[r²SCAN + one-dimensional multiphonon theory with HSE06 coupling] monoclinic HfO2 [P2_1/c], C interstitial defect, N↑ − N↓ equivalent to 0 μB at q = 0 and 1 μB at q = -1, higher-lying local minimum at q = -1 (remark: a lower electronic state was found; one charge is never the lowest (negative U); the host also self-traps holes; other routes probably dominate; such values missed their lab check badly, and real capture can be far faster): hole capture cross section by direct multiphonon emission at 300 K for the defect in charge state -1 = 1.7e-21 cm²
[r²SCAN + one-dimensional multiphonon theory with HSE06 coupling] beta-Si3N4 [P63/m], Pb on Si's site, net spin 0 μB at charge 0 and 1 μB at charge -1 (remark: one charge is never the lowest (negative U); other routes probably dominate; such values missed their lab check badly, and real capture can be far faster): hole capture cross section by direct multiphonon emission at 300 K for the defect in charge state -1 = 6.8e-24 cm²
[r²SCAN + one-dimensional multiphonon theory with HSE06 coupling] 4H-SiC, H–N defect pair (H_i–N_i), net spin moment: 1 μB for charge +1, 0 μB for charge 0 (remark: such values missed their lab check badly, and real capture can be far faster): hole capture cross section by direct multiphonon emission at 300 K for the defect in charge state 0 = 2.3e-15 cm²
[r²SCAN + one-dimensional multiphonon theory with HSE06 coupling] InGaZnO4 [P2/m], Ga self-interstitial, ordered-cation model, N↑ − N↓ equivalent to 0 μB at q = +3 and 1 μB at q = +2, q = +3 not in its lowest-energy configuration but a metastable one (remark: the same atoms are lower as another defect; one charge is never the lowest (negative U); from an extrapolated curve; near or past the s-wave limit, so it only shows fast capture; such values missed their lab check badly, and real capture can be far faster): electron capture cross-section σn at 300 K via direct multiphonon emission, defect charge q = +3 before capture = 6e-13 cm²
[r²SCAN + one-dimensional multiphonon theory with HSE06 coupling] wurtzite GaN, Mn–vacancy defect pair (Mn_Ga–Va_Ga), net spin moment: 3 μB for charge -2, 4 μB for charge -3 (remark: such values missed their lab check badly, and real capture can be far faster): electron capture cross-section σn at 300 K via direct multiphonon emission, defect charge q = -2 before capture = 5.5e-20 cm²